DFT results

| Formula | Space group | Functional | Result |
|---|---|---|---|
| Sc5AsS5 | C2/m | r2SCAN | EFG Vzz (As) -1.06 ×10²¹ V/m²; EFG asymmetry parameter η at the As site 0.13; As NQCC (absolute value) 8.01 MHz; highest nuclear quadrupole resonance frequency of arsenic 4.01 MHz |
| Pd2PtP | Pnma | r2SCAN | EFG Vzz (P) 1.69 ×10²¹ V/m²; EFG asymmetry parameter η at the P site 0.87 |
| RbHg2TiBr8 (rubidium mercury titanium bromide) | P-1 | r2SCAN+U+rVV10 | EFG Vzz (Rb) -3.88 ×10²¹ V/m²; EFG asymmetry parameter η at the Rb site 0.06; Rb NQCC (absolute value) 12.5 MHz; highest nuclear quadrupole resonance frequency of rubidium 6.26 MHz; EFG Vzz (Ti) 4.78 ×10²¹ V/m²; EFG asymmetry parameter η at the Ti site 0.45 |
| C15H16BrNO4 | P21 | r2SCAN+rVV10 | EFG Vzz (N) -6.24 ×10²¹ V/m²; EFG asymmetry parameter η at the N site 0.25; N NQCC (absolute value) 3.08 MHz; highest nuclear quadrupole resonance frequency of nitrogen 2.51 MHz; EFG Vzz (Br) 75.2 ×10²¹ V/m²; EFG asymmetry parameter η at the Br site 0.09 |
| intermetallic Cs2CaZnBi2 | Ibam | r2SCAN+rVV10 | EFG Vzz (Bi) -38.9 ×10²¹ V/m²; EFG asymmetry parameter η at the Bi site 0.33; Bi NQCC (absolute value) 397 MHz; highest nuclear quadrupole resonance frequency of bismuth 65.5 MHz |
| CaMnCmTiO6 | Pc | r2SCAN+U | EFG Vzz (Ca) -2.37 ×10²¹ V/m²; EFG asymmetry parameter η at the Ca site 0.51; Ca NQCC (absolute value) 2.34 MHz; highest nuclear quadrupole resonance frequency of calcium 0.488 MHz; EFG Vzz (Mn) 5.50 ×10²¹ V/m²; EFG asymmetry parameter η at the Mn site 0.59 |
| BeCdSn2P4 (beryllium cadmium tin phosphide) | I-4 | r2SCAN | EFG Vzz (Be) 0.023 ×10²¹ V/m²; EFG asymmetry parameter η at the Be site 0.00; Be NQCC (absolute value) 0.029 MHz; highest nuclear quadrupole resonance frequency of beryllium 0.014 MHz; EFG Vzz (Cd) -2.07 ×10²¹ V/m²; EFG asymmetry parameter η at the Cd site 0.00 |
| LaNiAgP2 (lanthanum nickel silver phosphide) | P4/nmm | r2SCAN | EFG Vzz (La) 2.12 ×10²¹ V/m²; EFG asymmetry parameter η at the La site 0.00; La NQCC (absolute value) 10.6 MHz; highest nuclear quadrupole resonance frequency of lanthanum 2.26 MHz; EFG Vzz (Ni) -1.35 ×10²¹ V/m²; EFG asymmetry parameter η at the Ni site 0.00 |